{"formula": "Ba2 F7 Y1", "sg": "#15", "xc": "DFT-r2SCAN", "V/N [A^3/atom]": 15}